First-principles data

We ran DFT-r2SCAN on the (100) surface plane of NaMgF3 (sodium magnesium fluoride) (No. 62) (terminated by 2 F, with Na beneath) and found that its E − E_VBM of occupied surface states is 0.84 eV, its depth of empty surface states below the conduction band minimum is 0.29 eV and its direction-averaged surface stress (tensile positive) is 0.3 N/m.